Simulation summary

With r2SCAN meta-GGA, we obtain for MgHgZn2S4 [P3m1, No. 156] (P3m1 ordered phase, 10% dissimilar pairs) a total energy with respect to the P3m1 configuration with 20% unlike-atom pairs of 0.295 meV atom⁻¹.
Calculations on MgCdZn2O4 [P3m1] (P3m1 order with 10% unlike pairs) with MACE-MPA-0 (machine-learned potential) yield a total energy with respect to the P3m1 configuration with 20% unlike-atom pairs of -6.400 meV atom⁻¹.
With PBEsol+D3(BJ), we obtain for InGaAl2Sb4 [P3m1, No. 156] (P3m1 ordered phase, 40% dissimilar pairs) (remark: doubtful: it includes the strain energy of another functional's geometry) a total energy with respect to the P3m1 configuration with 20% unlike-atom pairs of -1.639 meV atom⁻¹.